First-principles data

r2SCAN+U predicts that Mn3CrO6 in R-3 has an energy of formation of -2.1 eV/atom. r²SCAN gives rhombohedral GaAu₃Sc₄ in R3̄m, rhombohedral a field gradient Vzz (Ga) of -1.60 ×10²¹ V/m², a field gradient's asymmetry (Ga) of 0.00, a quadrupole coupling size (Ga) of 6.62 MHz and a highest NQR line (Ga) of 3.31 MHz. r²SCAN predicts that tetragonal Pt₉V₂Sc in P4/mmm, tetragonal has a volume of 15 Å³/atom. r2SCAN+SOC predicts that monoclinic AgAsS₂ in P2₁/c, monoclinic has a r2SCAN gap with the coupling of 0.63 eV. Measurements on AgAsS2 (phase not stated) find a band gap of 2.11 eV (295 K, indirect, polarization parallel to crystal axis, indirect absorption edge). r²SCAN gives Li2ScGaCl6 in R3 a nearest neighbours (Li–Cl) of 2.49 Å, a nearest neighbours (Sc–Cl) of 2.50 Å and a nearest neighbours (Ga–Cl) of 2.84 Å. r²SCAN gives orthorhombic Zn₅AgY₆ in Cmmm, orthorhombic an electrons per atom (filled shells, Y 4d) of 2.4, a band centre from the Fermi level (filled shells, Y 4d) of -1.77 eV, an electrons per atom (filled shells, Ag 4d) of 9.7, a band centre from the Fermi level (filled shells, Ag 4d) of -5.30 eV, an electrons per atom (filled shells, Zn 3d) of 9.9 and a band centre from the Fermi level (filled shells, Zn 3d) of -7.21 eV. HSE06 predicts that orthorhombic CaSr₃O₄ in Cmmm, orthorhombic has a computed band gap of 4.8 eV. r2SCAN+U predicts that AgCo(SO4)2 in C2/m has a resistivity times mean free path along worst axis of 727 ×10⁻¹⁶ Ω m². r²SCAN gives V6IrAl in Amm2 a computed band gap of 0.0 eV. r²SCAN predicts that hexagonal Ga₆Y₂Ca in P6/mmm, hexagonal has an elastic constant (C11) of 179 GPa, an elastic constant (C12) of 52.2 GPa, an elastic constant (C13) of 24.3 GPa, an elastic constant (C33) of 111 GPa and an elastic constant (C44) of 47.0 GPa. r²SCAN predicts that rhombohedral Co₉Ta₂La in R3̄m, rhombohedral has a plasma frequency of 1.37 eV, a rms Fermi velocity of 1.06 ×10⁵ m/s, a resistivity times mean free path of 32.1 ×10⁻¹⁶ Ω m², a lowest plasma frequency of 1.13 eV, a highest plasma frequency of 1.47 eV and a resistivity times mean free path along best axis of 27.9 ×10⁻¹⁶ Ω m². r2SCAN+rVV10 gives monoclinic OsEr₄Br₄ in C2/c, monoclinic an electron density of states mass of 7.3 m_e, an effective density of conduction states at 300 K of 5e+20 per cm³, a distance to the next conduction band of 0.00 eV, a hole mass of 1.8 m_e, a hole density of states mass of 6.1 m_e and an effective density of valence states at 300 K of 3.8e+20 per cm³.